Computed values

LaHI2 (P63/mmc) / HSE06+D3(BJ) / computed smallest direct gap: 4.024 eV
YLu2TaO7 (Cmcm) / HSE / volume: 13 Å³ per atom
Mo3GaC2 (P63/mmc), on the lattice of Nb3GaC2 / r2SCAN+rVV10 / density of states within about 0.4 eV of the Fermi level: 0.693 states/eV per atom
C31H16Br2N9 (P-1), at 3 GPa / mBEEF (remark: doubtful: the gap is so narrow that the bands may be crossed or inverted) / computed smallest direct gap: 0.103 eV
orthorhombic Ag₃Ni₅ (Fmmm) / PBEsol+DMFT / largest lasting moment of a d shell in the paramagnet: 0.463 μB / largest instantaneous moment of a d shell: 1.023 μB / mass enhancement of the quasiparticles: 3.083
tetragonal SnPd₅Te₂ (I4/mmm), -1% isotropic strain within the (001) plane / r2SCAN+D3(BJ) / strain normal to the (001) plane: 0.965 %
tetragonal WBaO₄, under biaxial strain of -2.25% in the (001) plane, other dimensions fixed / PET-OMat-S (machine-learned potential) / energy relative to the unstrained cell: 8.233 meV/atom / mean in-plane stress, positive in tension: -3.536 GPa
CdHgSeTe (R3m) / PBEsol+D3(BJ) / volume: 30 Å³ per atom
tetragonal Co₆SrAs₂ (P4/mmm) / PET-OMat-S (machine-learned potential) / lowest optical phonon at the zone centre (negative if imaginary): 91.49 cm⁻¹
LuGaCl6 (C2) / HSE06+D3 / computed band gap: 5.1 eV
monoclinic Pb₂GeSe₄ (P2₁/m) / HSE / energy of formation: -0.5 eV per atom
tetragonal Nb₇Ge (I4/mmm) / MACE-MPA-0 (machine-learned potential) / bulk modulus: 181 GPa
orthorhombic Ni₃Ta, -1% isotropic strain within the (001) plane / EAM (force field) / energy relative to the unstrained cell: 2.488 meV/atom / mean in-plane stress, positive in tension: -3.347 GPa
Sr4CuO5 (I4/m) / HSE / largest spin moment on one atom: 0.705 μB
orthorhombic VTaNb₂Ge₂ (Immm), in the Zr₂TaVGe₂ lattice / GGA-PBEsol / density of states within about 0.2 eV of the Fermi level: 0.673 states/eV per atom / shear modulus (Hill average): 56.94 GPa / Young's modulus (Hill average): 149.5 GPa / Poisson's ratio (Hill average): 0.312 / longitudinal speed of sound in a polycrystal: 4.806 km/s / transverse speed of sound in a polycrystal: 2.510 km/s
tetragonal Al₄Co₅ (I4/mmm) / GGA-PBEsol / reflectance at 589 nm: 59.52 % / refractive index at 589 nm: 2.352 / extinction coefficient at 589 nm: 3.464 / refractive index at 193 nm: 1.199 / extinction coefficient at 193 nm: 2.402
Na4SrAs2 (R-3m) / PET-MAD-S 1.6 (machine-learned potential) / energy of formation: -0.7 eV per atom
cubic Ni₂GeO₄ (Fd3̄m), 5 GPa / GGA-PBEsol / largest spin moment on one atom: 1.535 μB / median energy of the optical transitions: 4.439 eV [experimental value: Ni2GeO4 (cubic, Fd-3m) at ambient pressure: ordered moment 2.2 μB (for Ni, 4.2 K)]
monoclinic UCa₂Sb₂O₁₀ (C2/m) / HSE / computed band gap: 4.2 eV
Ca2PdAu3Cd2 (P3m1) / GGA-PBEsol / elastic constant C33: 115.5 GPa / elastic constant C44: 26.12 GPa / Poisson's ratio (Hill average): 0.362 / longitudinal speed of sound in a polycrystal: 3.395 km/s / transverse speed of sound in a polycrystal: 1.579 km/s / elastic Debye temperature: 191.9 K
rhombohedral RuW₄Nb₂Ta (R3̄m) / HSE / density of states within about 0.2 eV of the Fermi level: 0.375 states/eV per atom / shear modulus (Hill average): 126.1 GPa / Young's modulus (Hill average): 328.2 GPa / elastic constant C11: 433.9 GPa / elastic constant C12: 190.6 GPa / elastic constant C13: 194.5 GPa
tetragonal Mn₂La₃O₇ (I4/mmm) / HSE / computed band gap: 0.0 eV
monoclinic CoAuNa₂O₄ (Pm), 6 GPa / DD-r2SCANH / computed band gap: 3.7 eV
BrI (Cmcm), started as Cmc21 / rev-vdW-DF2 / computed band gap: 1.0 eV